- a-SiO$_2$ with a surface OH coverage of 4.1 per nm², dichlorobis(cyclopentadienyl)hafnium adsorbed on a full inhibitor layer of (dimethylamino)trimethylsilane (bound by SiMe3(NMe2) + H* → SiC3H9* + C2H7N; 2.8 per nm²), less one molecule per cell,, surface cell area 1.45 nm²: transition-state theory on r2SCAN+rVV10 (remark: not checked against measurements; one patch of a glass that a learned potential made; the slab has a lower form; with estimated vibrations) Arrhenius E$_{des}$ for intact molecular desorption at 250 °C 0.74 eV, log10 of the desorption prefactor of the molecularly adsorbed species in s⁻¹ at 250 °C 17.6, 150 °C rate constant for desorption as the intact molecule, as log10(k/s⁻¹) 8.9, 250 °C rate constant for desorption as the intact molecule, as log10(k/s⁻¹) 10.6, 350 °C rate constant for desorption as the intact molecule, as log10(k/s⁻¹) 11.7